With LDA, we obtain for Sr₄Sb₂O [I4mm] (on the lattice of Sr4Bi2O) a calculated bandgap of 0.92 eV. Calculations on V₃S₂Se₄ [P3̄m1] with HSE06+D3(BJ) yield a calculated bandgap of 0.00 eV.